[r2SCAN meta-GGA] Rb4CoGe2O7 (P-1, No. 2): maximum atom-resolved spin moment = 2.630 μ_B
[GGA-PBE] LiNiVO4 (lithium nickel vanadate) (Cmcm, No. 63), +3.6% shear, axes [010] and [100]: maximum atom-resolved spin moment = 1.545 μ_B, E_strain = 2.162 meV per atom, stress in shear = 1.796 GPa
[DFT-LDA] Eu2GaAl3 (R-3m): maximum atom-resolved spin moment = 6.677 μ_B
[LDA+U] TiVO4 (Cmmm, No. 65), uniaxial [010] strain of -3%: maximum atom-resolved spin moment = 1.017 μ_B
[r2SCAN meta-GGA] CaCdCr4O8 (Pmmn): maximum atom-resolved spin moment = 2.850 μ_B
[PBEsol+U] CdCo2O3 (C2/m, No. 12): maximum atom-resolved spin moment = 2.698 μ_B
[GGA-PBEsol] FeNbO4 (Cmmm): maximum atom-resolved spin moment = 3.635 μ_B
[PBE+U] Zn2Cr2SiO7 (P-421m, No. 113): maximum atom-resolved spin moment = 2.950 μ_B